Calculated properties

Crystal  Symmetry  Case  Theory  Remark  Magnetic moment [μ_B/atom]
BiSbMnFeO6  R3  -  MS2  doubtful: the run may have ended in a false, metastable or unconverged electronic or spin state  0.52
Ti3WTe6S2  -  nanosheet  WC  doubtful: the smearing may have much effect on the result  0.00
alpha-MoCl3  -  nanosheet, 1-layer slab  PBEsol  -  0.25
Hf2TiVO8  C222  -  r2SCAN  -  0.08
HfVS4  C2/m  -  PBE  -  0.17
RuCo5 (001) surface  P2/m  6.2 Å thin film  PBE  -  1.57
hexagonal perovskite RbNiCl3  -  -  r2SCAN  -  0.40
Heusler TiCo2Sn  Fm-3m  (110) surface, 8.5 Å film  PBEsol  -  0.16